{"formula": "bare (111)-oriented iridium surface", "case": "ordered monolayer of the sulfonic acid C8H18O3S (R-SO3H → RSO3* + ½ H2, R = octyl)", "xc": "r2SCAN+rVV10 on rev-vdW-DF2 geometries", "remark": "this kind of calculation missed its lab check", "coverage Γ of lowest E per molecule (tested at 3.93, 4.49 and 5.24) [molecules/nm²]": 4.49}
{"formula": "monoclinic ZrO2", "sg": "P21/c", "case": "Al on Zr's site next to Ga on Zr's site, charge -1, spin 1/2, about C1 symmetry, nucleus: Zr with 7 O at 2.03 to 2.29 Å, 2.23 Å from the atom with the most spin", "xc": "HSE06 hybrid DFT", "remark": "this charge is never the stable one; the isotropic part is numerically unsure by about 3 MHz; the isotropic part lacks core polarization", "smallest-magnitude principal value of the ⁹¹Zr hyperfine tensor [MHz]": 6.36, "intermediate-magnitude principal value of the ⁹¹Zr hyperfine tensor [MHz]": 7.73, "largest-magnitude principal value of the ⁹¹Zr hyperfine tensor [MHz]": 8.78}
{"formula": "bare (0001) surface of α-quartz SiO2, closed by siloxane bridges", "case": "one impact of a neutral 50 eV Ar atom, incidence along the surface normal, lateral distance 1.66 Å to an O at the top and 1.59 Å to an O 0.2 Å below the top, slab temperature 0 K, at peak projectile force", "xc": "r2SCAN meta-GGA", "remark": "not checked against measurements; one trajectory, not a mean", "potential energy V (zero for the slab at rest with the projectile far away) [eV]": 20.54}
{"formula": "N dopant at the O site of amorphous In-Ga-O with cation ratio In:Ga = 1:5", "case": "on a threefold-coordinated O site with Ga (1.86, 1.89 Å) and In (2.08 Å) neighbors in the pristine host", "xc": "r2SCAN meta-GGA", "remark": "a learned potential made the glass; not checked against measurements, and a related check on crystals missed; a single hole may be bound too weakly; one site in one model; includes a lasting rearrangement of the glass", "transition level ε(+/0) measured down from the CBM [eV]": 1.83, "transition level ε(+/0) measured from the VBM [eV]": 0.30}